Calculated properties

Within SevenNet-0 (machine-learned potential), the (0 0 1) NbPSe surface [Immm] (d_slab = 12.4 Å) is found to have a surface energy γ of 1.16 J/m². the (10-11) potassium metaantimonate surface [R-3] (d_slab = 9.1 Å) was studied in DFT-PBEsol, where its surface energy γ equals 0.65 J/m². Within DFT (LDA), a neutral Ta interstitial in Y2TaNbO8 [P2] (24-atom cell) (remark: doubtful) is found to have a total spin moment m_s of the cell of 0.385 μB and a largest local magnetic moment (spin contribution) of 0.094 μB. Within revPBE, a neutral Ni-on-Si antisite defect (next to 2 Ir, 2 Ni and 6 Si) in NiIr2Si6 [C2/m] (36-atom cell, μ_i = μ_i(pure element)) (remark: doubtful: it includes the strain energy of another functional's geometry) is found to have a formation energy E_f of 0.84 eV. Within DFT-PBE, ordered ZnS0.25Se0.25Te0.5 [Cm] is found to have a formation energy per atom of -0.58 eV per atom. ordered Hf0.5Zr0.5NI [R3m] was studied in PBE+D3(BJ), where its C13 equals 13.72 GPa, its C33 equals 54.91 GPa, its C44 equals 11.10 GPa and its Poisson's ratio ν_H in the Hill approximation equals 0.282. Within PW91, NbZrHfN3 [I4mm] is found to have an electronic density of states near the Fermi level (within about 0.2 eV) of 0.359 states/eV per atom. NbTaCN [Imm2] was studied in DFT-PBE, where its calculated band gap E_g equals 0.00 eV. Within DFT-PBE, a neutral vacant S site in galena (lead sulfide) [Fm-3m] (32-site supercell) is found to have an average nearest-neighbor outward relaxation at the defect site of -0.054 Å and a maximum host-atom displacement of 0.054 Å. A substitutional Cl impurity at the S site in ordered PtS0.5SeTe0.5 [Cm] (1-in-6 replacement) was studied in DFT-PBEsol, where its substitutional energy equals 0.44 eV. A substitutional Pb impurity at the Bi site (site 7 of 8) in ordered Bi2S1.5Se1.5 [Pm] (1-in-16 replacement) was studied in DFT (LDA), where its substitutional energy equals 0.37 eV. An atomically thin sheet of vanadium(III) bromide was studied in DFT-HSE06, where its largest local magnetic moment (spin contribution) equals 1.955 μB. Within SevenNet-l3i5 (machine-learned potential), Ti2PbBaO6 [Imm2] is found to have an atomic volume of 13.3 Å3/atom. the (0 1 0) AlGa4InN6 surface [Cm] (d_slab = 14.7 Å) was studied in PBE0@PBE, where its calculated E_g^dir equals 3.579 eV. ReMo3S5Te3 [Pm] was studied in rev-vdW-DF2, where its atomic volume equals 20.6 Å3/atom. Mo2SSe3 [P-6m2] was studied in HSE06@PBE, where its calculated largest gap near E_F equals 0.853 eV and its calculated gap between the highest occupied and lowest unoccupied levels equals 0.853 eV.